monoclinic ZrO2 in P21/c, Co on Zr's site, charge -2, spin 3/2, about C1 symmetry, nucleus: Zr with 7 O at 1.97 to 2.34 Å, 3.85 Å from the atom with the most spin by r²SCAN on HSE06 geometries (remark: hardly checked against measurements for such a metal; the isotropic part is numerically unsure by about 3 MHz; the isotropic part lacks core polarization; in a test radical the isotropic part was over 25% off the all-electron value) → ⁹¹Zr isotropic hyperfine coupling constant -2.29 MHz
ordered Hf0.5Zr0.5O2 in Pc, #7, Si-for-Hf substitution paired with an O vacancy, polar orthorhombic phase, Hf and Zr in alternate (001) planes, charge +1, spin 1/2, on the O site with 2 Hf and 2 Zr at a mean 2.19 Å, about C1 symmetry, nucleus: Zr with 6 O at 2.06 to 2.27 Å, 3.4 Å from the atom with the most spin by r²SCAN on HSE06 geometries (remark: hardly checked against measurements for such a metal; this charge is never the stable one; much of the isotropic part may be the PAW potential's error; the isotropic part is numerically unsure by about 3 MHz; the orbital term is left out, and may be large; the isotropic part lacks core polarization; in a test radical the isotropic part was over 25% off the all-electron value) → ⁹¹Zr isotropic hyperfine coupling constant -4.99 MHz